{"compound": "scheelite CaWO4", "system": "+3% uniaxial deformation along [001], cell otherwise fixed", "method": "MACE-MPA-0 (machine-learned potential)", "strain energy [meV atom⁻¹]": 3.993, "applied uniaxial stress (σ > 0 for tension) [GPa]": 3.121}
{"compound": "CB4Cl6O", "space_group": "R3m", "system": "under +1.5% shear between [0001] and [11-20]", "method": "PET-OMAD-S+D3(BJ) (machine-learned potential)", "strain energy [meV atom⁻¹]": 0.008, "tangential stress [GPa]": 0.029}
{"compound": "GeSi5", "space_group": "C222", "system": "+3% biaxial strain in (001), no Poisson relaxation", "method": "PBEsol", "strain energy [meV atom⁻¹]": 22.37, "mean in-plane stress σ∥ (positive = tensile) [GPa]": 5.522}
{"compound": "cinnabar-type HgO", "system": "+1.5% biaxial strain in (10-10), no Poisson relaxation", "method": "rev-vdW-DF2", "strain energy [meV atom⁻¹]": 1.405, "mean in-plane stress σ∥ (positive = tensile) [GPa]": 1.177}
{"compound": "Sr4Zr3O10", "space_group": "I4/mmm", "system": "under uniaxial strain of -1% in the [110] direction", "method": "PET-MAD-S 1.6 (machine-learned potential)", "strain energy [meV atom⁻¹]": 0.849, "applied uniaxial stress (σ > 0 for tension) [GPa]": -1.901}
{"compound": "NbAu2", "space_group": "P6/mmm", "system": "-4.5% biaxial strain in (11-20), no Poisson relaxation", "method": "PET-MAD-S 1.6 (machine-learned potential)", "strain energy [meV atom⁻¹]": 95.36, "mean in-plane stress σ∥ (positive = tensile) [GPa]": -23.40}
{"compound": "Pt2Cu3Ga2", "space_group": "R3m", "system": "+3% uniaxial strain along [0001], other dimensions held", "method": "PET-OMat-S (machine-learned potential)", "strain energy [meV atom⁻¹]": 8.770, "applied uniaxial stress (σ > 0 for tension) [GPa]": 6.354}
{"compound": "In4AsPSb2", "space_group": "I-4", "system": "under +2.25% shear between [001] and [110]", "method": "SG4", "strain energy [meV atom⁻¹]": 1.456, "tangential stress [GPa]": 0.694}
{"compound": "orthorhombic Bi2Se3", "space_group": "Pnma", "system": "+0.75% shear strain between [010] and [001]", "method": "PBEsol", "strain energy [meV atom⁻¹]": 0.132, "tangential stress [GPa]": 0.200}
{"compound": "Cd3MgS2Se2", "space_group": "Cmmm", "system": "under uniaxial strain of +0.5% in the [010] direction", "method": "LDA", "strain energy [meV atom⁻¹]": 0.139, "applied uniaxial stress (σ > 0 for tension) [GPa]": 0.592}
{"compound": "Rb2Cu2STe", "space_group": "Amm2", "system": "-1.5% uniaxial strain along [010]", "method": "PBEsol", "strain energy [meV atom⁻¹]": 0.690, "applied uniaxial stress (σ > 0 for tension) [GPa]": -0.286}
{"compound": "PoSe3", "space_group": "Im-3m", "system": "(001) in-plane biaxial strain of +0.75%", "method": "PET-MAD-S 1.6 (machine-learned potential)", "strain energy [meV atom⁻¹]": 1.055, "mean in-plane stress σ∥ (positive = tensile) [GPa]": 0.883}